formula	space group	functional	result
PrIr₃Be₂	P6/mmm	r2SCAN meta-GGA	width of the hyperbolic energy window 0.00 eV; chroma 11; CIE L* 86; CIELAB a* 2; CIELAB yellow-blue coordinate b* 11; smallest principal value of ħω_p 4.13 eV
Sc₉Mg₃O₂	P3̄m1	r²SCAN+rVV10	width of the hyperbolic energy window 0.00 eV; chroma 10; CIE L* 77; CIELAB a* -1; CIELAB yellow-blue coordinate b* 10; smallest principal value of ħω_p 1.91 eV
Ca₃Pd₂Bi₃	Cmcm	r2SCAN meta-GGA	width of the hyperbolic energy window 0.00 eV; chroma 3; CIE L* 72; CIELAB a* 2; CIELAB yellow-blue coordinate b* -2; smallest principal value of ħω_p 2.09 eV
NiCuSb2	P-3m1	r2SCAN meta-GGA	width of the hyperbolic energy window 0.00 eV; chroma 8; CIE L* 85; CIELAB a* 2; CIELAB yellow-blue coordinate b* 8; smallest principal value of ħω_p 5.18 eV
NiAs-type TiSb	P63/mmc	r2SCAN meta-GGA	width of the hyperbolic energy window 0.00 eV; chroma 2; CIE L* 74; CIELAB a* -2; CIELAB yellow-blue coordinate b* 1; smallest principal value of ħω_p 1.68 eV
Pd21Ge8	I41/a	r²SCAN+rVV10	width of the hyperbolic energy window 0.00 eV; chroma 4; CIE L* 80; CIELAB a* 1; CIELAB yellow-blue coordinate b* 4; smallest principal value of ħω_p 2.09 eV
Co₃Al₂Si	P3̄m1	r2SCAN meta-GGA	width of the hyperbolic energy window 0.00 eV; chroma 1; CIE L* 68.8; CIELAB a* 0.00; CIELAB yellow-blue coordinate b* -1; smallest principal value of ħω_p 5.36 eV
CaZnSn	P63mc	r2SCAN meta-GGA	width of the hyperbolic energy window 0.00 eV; chroma 7; CIE L* 85; CIELAB a* -7; CIELAB yellow-blue coordinate b* 2; smallest principal value of ħω_p 1.32 eV
Nb₂AlC MAX phase	-	r2SCAN meta-GGA	width of the hyperbolic energy window 0.00 eV; chroma 6; CIE L* 72; CIELAB a* 6; CIELAB yellow-blue coordinate b* -2; smallest principal value of ħω_p 2.41 eV
KCuMnSe₃	P2₁/m	r2SCAN meta-GGA	width of the hyperbolic energy window 0.00 eV; chroma 5; CIE L* 59; CIELAB a* -5; CIELAB yellow-blue coordinate b* 0.0; smallest principal value of ħω_p 0.53 eV
Y8CN3	R-3m	r2SCAN meta-GGA	width of the hyperbolic energy window 0.00 eV; chroma 14; CIE L* 64; CIELAB a* 8; CIELAB yellow-blue coordinate b* 11; smallest principal value of ħω_p 1.90 eV
HgSnS	Cmme	r²SCAN+rVV10	width of the hyperbolic energy window 0.02 eV; chroma 4; CIE L* 75; CIELAB a* -1; CIELAB yellow-blue coordinate b* -4; smallest principal value of ħω_p 3.12 eV
pyrochlore Er₂V₂O₇	-	r2SCAN meta-GGA	width of the hyperbolic energy window 0.00 eV; chroma 3; CIE L* 55; CIELAB a* -3; CIELAB yellow-blue coordinate b* -2; integrated solar absorptance A_sol of an optically flat surface 79 %
SmZrSn	I4/mmm	r2SCAN meta-GGA	width of the hyperbolic energy window 0.00 eV; chroma 6; CIE L* 74.4; CIELAB a* 0.00; CIELAB yellow-blue coordinate b* 6; smallest principal value of ħω_p 2.27 eV
HfZr₂Ge₂	P4/mbm	r2SCAN meta-GGA	width of the hyperbolic energy window 0.00 eV; chroma 5; CIE L* 74; CIELAB a* -2; CIELAB yellow-blue coordinate b* 4; smallest principal value of ħω_p 3.04 eV
HoIrSi2	Cmcm	r2SCAN meta-GGA	width of the hyperbolic energy window 0.00 eV; chroma 13; CIE L* 79.1; CIELAB a* -4; CIELAB yellow-blue coordinate b* 12; smallest principal value of ħω_p 2.95 eV
Sc₃Sb₂Se	P3̄m1	r²SCAN+rVV10	width of the hyperbolic energy window 0.00 eV; chroma 2; CIE L* 69.6; CIELAB a* 2; CIELAB yellow-blue coordinate b* 0.0; smallest principal value of ħω_p 2.59 eV
L12 CrPt₃	Pm3̄m	r²SCAN+rVV10	width of the hyperbolic energy window 0.00 eV; chroma 6; CIE L* 81; CIELAB a* 4; CIELAB yellow-blue coordinate b* -5; smallest principal value of ħω_p 6.38 eV
Cu₇Ag	Fm3̄m	r2SCAN meta-GGA	width of the hyperbolic energy window 0.00 eV; CIE L* 85.5; smallest principal value of ħω_p 8.69 eV; ratio of the two largest principal plasma energies (smaller/larger) 1; visible light transmittance of a film 200 nm thick 0.00 %; plasmonic quality factor −ε1/ε2 at 555 nm 1.06
TiV₂Mn	Immm	r2SCAN meta-GGA	width of the hyperbolic energy window 0.00 eV; chroma 1; CIE L* 81.4; CIELAB a* 0.00; CIELAB yellow-blue coordinate b* -1; smallest principal value of ħω_p 4.21 eV
Nb₆RhPd	Pm3̄	r2SCAN meta-GGA	width of the hyperbolic energy window 0.00 eV; chroma 2; CIE L* 86; CIELAB a* -2; CIELAB yellow-blue coordinate b* 0.0; smallest principal value of ħω_p 2.90 eV
TlAg₄Se₃	P4/mmm	r²SCAN+rVV10	width of the hyperbolic energy window 0.00 eV; chroma 6; CIE L* 62; CIELAB a* 1; CIELAB yellow-blue coordinate b* 6; smallest principal value of ħω_p 1.34 eV
BaGaBi₂	Cmcm	r2SCAN meta-GGA	width of the hyperbolic energy window 0.30 eV; chroma 8; CIE L* 67; CIELAB a* 6; CIELAB yellow-blue coordinate b* -5; smallest principal value of ħω_p 1.35 eV
Heusler Co₂TiSn	Fm3̄m	r2SCAN meta-GGA	width of the hyperbolic energy window 0.00 eV; chroma 4; CIE L* 81.2; CIELAB a* -4; CIELAB yellow-blue coordinate b* 2; smallest principal value of ħω_p 2.95 eV